Crystal, Theory, Remark, Result
Fe on Pt's site in free-standing monolayer 1T-PtSe2, r2SCAN+rVV10, -, most stable charge with Fermi level in mid gap 0.00 e
S substituting for Se in free-standing monolayer 2H-WSe2, hybrid DFT (HSE06), -, most stable charge with Fermi level in mid gap 0.00 e; only stable charge 0.00 e
adatom of Mo on free-standing monolayer MoS2 (2H) under 2% biaxial compression, dielectric-dependent range-separated hybrid r2SCAN, -, most stable charge with Fermi level in mid gap 1 e; highest stable charge 1 e; lowest stable charge -1 e
Ti_W–V_S complex in free-standing monolayer 2H-WS2, dielectric-dependent range-separated hybrid r2SCAN, -, most stable charge with Fermi level in mid gap -1 e; highest stable charge 1 e; lowest stable charge -2 e
Ge_Sn in free-standing monolayer 1T-SnS2, dielectric-dependent range-separated hybrid r2SCAN, a further charge may be stable, most stable charge with Fermi level in mid gap 0.00 e; highest stable charge 2 e; lowest stable charge -1 e
Cu interstitial inside the layer of free-standing monolayer 2H-MoTe2, rev-vdW-DF2, -, most stable charge with Fermi level in mid gap 0.00 e
Si adatom on free-standing monolayer h-BN, dielectric-dependent range-separated hybrid r2SCAN, a charge is only barely stable, most stable charge with Fermi level in mid gap 0.00 e; highest stable charge 2 e; lowest stable charge -1 e
Hf on Mo's site beside a vacancy of Se in free-standing monolayer 2H-MoSe2, dielectric-dependent range-separated hybrid r2SCAN, -, most stable charge with Fermi level in mid gap -1 e; highest stable charge 1 e; lowest stable charge -2 e
Br on P's site in free-standing monolayer phosphorene, hybrid DFT (HSE06), -, most stable charge with Fermi level in mid gap 0.00 e; only stable charge 0.00 e
N on Te's site in free-standing monolayer GaTe, dielectric-dependent range-separated hybrid r2SCAN, a charge is only barely stable, most stable charge with Fermi level in mid gap -1 e; highest stable charge 1 e; lowest stable charge -1 e